Simulation summary

DFT-HSE06 gives C on Sb's site in Ga4Sb3As [I-42m] (site 4d at 0 0.5 0.25) a (−/0) charge transition level above the VBM of 0.02 eV and a (−/0) charge transition level below the CBM of 0.85 eV.
r2SCAN+rVV10 with HSE06 band edges predicts that nitrogen replacing tellurium (N_Te) in tellurantimony (Sb2Te3) (6c (0, 0, 0.21)) has a (−/0) charge transition level above the VBM of 0.00 eV and a (−/0) charge transition level below the CBM of 0.43 eV.
r2SCAN with HSE06 band edges gives a vacant yttrium site (Va_Y) in gamma-O7Si2Y2 a (3−/2−) charge transition level above the VBM of 2.84 eV and a (3−/2−) charge transition level below the CBM of 3.89 eV.
r2SCAN+rVV10 with HSE06 band edges gives S on Bi's site in Bi2Se2S [Pnma] (site 4c at 0.01 0.25 0.17) a (−/+) charge transition level above the VBM of 0.54 eV and a (−/+) charge transition level below the CBM of 1.00 eV.
r2SCAN with HSE06 band edges predicts that silicon replacing phosphorus (Si_P) in γ-MnP4 (4a (0.03, 0.42, 0.76)) has a (−/0) charge transition level above the VBM of 0.04 eV and a (−/0) charge transition level below the CBM of 1.68 eV.
DFT-HSE06 predicts that Cr on In's site in corundum-type In2O3 [R-3c] has a (2+/3+) charge transition level above the VBM of 0.34 eV, a (2+/3+) charge transition level below the CBM of 2.39 eV, a (+/2+) charge transition level above the VBM of 0.77 eV, a (+/2+) charge transition level below the CBM of 1.97 eV, a (0/+) charge transition level above the VBM of 1.43 eV and a (0/+) charge transition level below the CBM of 1.31 eV.
DD-RSH-CAM predicts that nitrogen replacing oxygen (N_O) in Li8Nb7O24Ta [No. 146] (9b site (0.15, 0.67, 0.72)) has a (2+/3+) charge transition level above the VBM of 2.87 eV and a (2+/3+) charge transition level below the CBM of 3.34 eV.
r2SCAN with HSE06 band edges predicts that Sr vacancy in SrLaGaO4 [I4mm] (remark: further charges may be stable) has a (2−/−) charge transition level above the VBM of 1.41 eV and a (2−/−) charge transition level below the CBM of 3.38 eV.
r2SCAN with HSE06 band edges predicts that niobium replacing tungsten (Nb_W) in Mg3O6W [No. 148] (3a (0, 0, 0)) has a (−/0) charge transition level above the VBM of 1.28 eV and a (−/0) charge transition level below the CBM of 3.53 eV.
DFT-HSE06 predicts that a vacant oxygen site (Va_O) in coesite (O2Si) (8f site at (0.23, 0.35, 0.67)) (remark: further charges may be stable) has a (0/2+) charge transition level above the VBM of 3.31 eV and a (0/2+) charge transition level below the CBM of 4.39 eV.
r2SCAN+rVV10 with HSE06 band edges gives magnesium replacing gallium (Mg_Ga) in AlGa4Sb5 [No. 160] (3a (0, 0, 0.2)) a (−/0) charge transition level above the VBM of 0.02 eV and a (−/0) charge transition level below the CBM of 0.94 eV.
r2SCAN with HSE06 band edges predicts that a vacant potassium site (Va_K) in CuKS3Zr [No. 63] has a (−/0) charge transition level above the VBM of 0.01 eV and a (−/0) charge transition level below the CBM of 1.48 eV.